First-principles data

crystal & case & theory & remark & initial-state As 3d binding-energy shift caused by the defect (one atom 3.9 Å from the defect's centre) [eV] & initial-state As 3d binding-energy shift caused by the defect (one atom 4.0 Å from the defect's centre) [eV] & initial-state As 3d binding-energy shift caused by the defect (mean over 2 atoms 4.1 Å from the defect's centre) [eV] & initial-state O 1s binding-energy shift caused by the defect (one atom 4.1 Å from the defect's centre) [eV] \\
\hline
Al2O3-covered, arsenic-terminated GaAs(001) & As dangling bond (backed by two Ga) (charge -1; 0.5 Å into the GaAs from the interface; nearest its centre are As at 0.0 Å, Ga at 2.4 Å and Ga at 2.5 Å) in a stack & PBEsol on HSE06 geometries & atoms' shifts narrowly missed their lab check; one small model of the interface & -0.23 & -0.23 & -0.21 & -0.25 \\